DFT results

r2SCAN+U run on IrMnCuO₆ (C2/c) finished: volume = 10 Å^3/atom